crystal & system & method & remark & result \\
\hline
InGaZnO$_4$ (amorphous) & O atom (bonded to 1 In, 1 Ga and 1 Zn; 3.58 Å from the defect) at an O vacancy holding one H (charge +1; as H on metal; the missing O was bonded to 1 In, 1 Ga and 1 Zn; nearest metals Zn at 2.0 Å, Ga at 2.0 Å, In at 2.5 Å, Ga at 2.7 Å and Ga at 3.1 Å) & LAK on r2SCAN geometries & such values missed their lab check; a learned potential made the glass & quadrupole coupling C_Q of ¹⁷O 4.71 MHz \\
amorphous In-Ga-Zn-O (In:Ga:Zn = 2:1:1) & O atom (bonded to 2 In and 2 Zn; 2.88 Å from the defect) at an O vacancy (charge +2; the missing O was bonded to 2 In and 1 Zn; nearest metals In at 2.2 Å, Zn at 2.4 Å, In at 2.4 Å, In at 3.1 Å and Zn at 3.2 Å) & r2SCAN & such values missed their lab check; a learned potential made the glass & quadrupole coupling C_Q of ¹⁷O -2.59 MHz; field-gradient asymmetry η 0.38 \\
amorphous In-Ga-Zn-O (In:Ga:Zn = 2:2:1) & O atom (bonded to 2 In and 1 Zn; 3.06 Å from the defect) at interstitial H (charge -1; as H on metal; nearest metals Zn at 1.6 Å, In at 2.3 Å, In at 2.6 Å, Ga at 3.4 Å and In at 3.6 Å) & HSE06 on r2SCAN geometries & such values missed their lab check; a learned potential made the glass; usually not the lowest form at this charge & quadrupole coupling C_Q of ¹⁷O 3.98 MHz \\
In-Zn-O in the amorphous phase (In:Zn at. ratio 1:1) & O atom (bonded to 2 In and 2 Zn; 3.83 Å from the defect) at interstitial H (charge +1; as a hydroxyl; nearest metals In at 2.6 Å, Zn at 2.6 Å, In at 2.7 Å, In at 2.9 Å and In at 3.0 Å) & HSE06 on r2SCAN geometries & such values missed their lab check; a learned potential made the glass; includes a lasting rearrangement of the glass & quadrupole coupling C_Q of ¹⁷O -2.68 MHz \\